{"formula": "rutile SnO2", "sg": "P42/mnm", "case": "N on O's site next to Sb on Sn's site, charge +1, spin 1/2, about Cs symmetry, nucleus: Sn with 5 O at 2.04 to 2.13 Å and 1 N at 2.14 Å, 2.14 Å from the atom with the most spin", "xc": "DD-PBE0 on HSE06 geometries", "remark": "the isotropic part lacks core polarization", "isotropic ¹¹⁹Sn hyperfine coupling constant A_iso [MHz]": 306, "axial component b of the tin-119 hyperfine tensor (A∥ = A_iso + 2b) [MHz]": 9.55}